DFT results

| Compound | Symmetry | System | experimental value | Functional | Result |
|---|---|---|---|---|---|
| BiCuS₂ | #156 | - | BiCuS2 (Pnma): band gap = 1.65 eV (approximate value) | rev-vdW-DF2 | theoretical bandgap energy 0.00 eV |
| Sn₃ZnO₄ | #99 | - | - | optB88-vdW | electron effective mass 0.53 m_0 |
| Ta₂LiKO₆ | #25 | - | - | LDA | V/N 12.3 Å³/atom |
| ScIn₃N₄ | #6 | using the In₃AlN₄ cell parameters | - | PBE | theoretical bandgap energy 0.93 eV |
| ferroelectric orthorhombic HfO₂ | - | - | HfO2 (PbCl2 type, Pnma): bulk modulus = 340 GPa | MACE-MPA-0+D3(BJ) (machine-learned potential) | B_0 222 GPa |
| NbCoP | Pnma | - | - | PBE | ΔH_f -0.90 eV per atom |
| Si₃TiO₈ | #65 | - | - | AM05+U | electron effective mass 0.63 m_0 |
| Al₃Ga₃As₅Sb | #8 | +1% (001) biaxial strain | - | PBE | theoretical bandgap energy 0.35 eV |